Calculated properties

DFT-HSE06 run on Si2Zn4Zr3 (P-62m) finished: average volume per atom = 16.6 Å3/atom